First-principles data

- HfTi2IrAu2Al3 (Amm2): optB88-vdW E_f -0.68 eV atom⁻¹
- AgGa2S3I (Cm): MACE-MPA-0+D3(BJ) (machine-learned potential) E_f -0.65 eV atom⁻¹
- CoAg7 intermetallic (Fmmm): r²SCAN+rVV10 E_f 0.13 eV atom⁻¹
- lanthanum manganese silicide (LaMn2Si2) (I4/mmm): DFT (PBEsol) E_f -0.56 eV atom⁻¹